DFT results

## Al1 Co3 Ru3 (space group R3m, rhombohedral), uniaxial strain ε = -1.2% along [0001]
GGA-PBEsol results
remark: not the ground state
density of states within about 0.2 eV of the Fermi level: 1.229 states/eV per atom
spin polarisation near the Fermi level: -16.56 %
largest spin moment on one atom: 1.534 μB
energy relative to the unstrained cell: 2.406 meV/atom
uniaxial stress, positive in tension: -5.294 GPa

## Cu2 Si2 Zn1 (space group C2/m, monoclinic), (001)-plane biaxial strain: +2%
HSE06 results
density of states within about 0.2 eV of the Fermi level: 0.253 states/eV per atom
mean in-plane stress, positive in tension: 3.332 GPa